Computed values

Crystal	Symmetry	Method	Remark	Heat of formation [eV per atom]
Ti3Cu4Si2	P-62m, #189	HSE06 hybrid DFT	doubtful: it includes the strain energy of another functional's geometry	-0.41
VCo3Ga2	P4/mmm, #123	rev-vdW-DF2	doubtful: it includes the strain energy of another functional's geometry	-0.26
Sb2SeTe2	C2/m, #12	r2SCAN+D3(BJ)	-	-0.16
TiMn2Ga5	I4/mmm, #139	MACE-MPA-0 (machine-learned potential)	-	-0.27
Ir2B3	P63/mmc, #194	r2SCAN meta-GGA	-	-0.15
Hf2PtGa2	C2/m, #12	HSE06 hybrid DFT	doubtful: it includes the strain energy of another functional's geometry	-0.82
spinel Mg2VO4	-	r2SCAN meta-GGA	-	-2.86
Tl2HgSe2	Pbam	rev-vdW-DF2	doubtful: it includes the strain energy of another functional's geometry	-0.25
UPTe	I4/mmm, #139	r2SCAN meta-GGA	doubtful: it includes the strain energy of another functional's geometry	-0.91
Y4Si3GeO14	P21, #4	LAK	doubtful: it includes the strain energy of another functional's geometry	-3.39
Co4Hf2Si3Ge	Amm2, #38	r2SCAN meta-GGA	-	-0.61
InGaAsP	P1	MACE-MPA-0 (machine-learned potential)	-	-0.23